Computed values

[r2SCAN] MgZn2-type ScOs2: formation energy = -0.42 eV per atom
[r2SCAN] NiCoF4 (P21/c, monoclinic): shear modulus = 55 GPa, Young's modulus = 145 GPa
[DD-r2SCANH with spin-orbit coupling] Bi3TaO7 (P-1, triclinic): excess of the least direct gap over the band gap by DD-r2SCANH = 0.07 eV
[r2SCAN+U, with Eu²⁺ and U = 5 eV] EuB2O3F2 (P321, trigonal): position of the lowest empty 4f level by r2SCAN+U = 13.3 eV, position of the highest filled 4f level by r2SCAN+U = 2.6 eV
[r2SCAN] PbSb2O6-type SrSb2O6 (P-31m): computed least direct gap = 4.01 eV
[r2SCAN] EuPt4Ag (F-43m, cubic): bulk modulus = 165 GPa
[r2SCAN] NaPrMn2O6 (Cmmm, orthorhombic) (remark: 4f moments left out): largest atomic moment = 2.37 μB, magnetisation = 0.00 T, lead of parallel spins over the best other order = -99 meV per magnetic atom
[r2SCAN] Ti2NbC (P63/mmc, hexagonal): density = 5.78 g/cm³, energy above competing phases = 99 meV/atom, states at Fermi level = 0.89 per eV per atom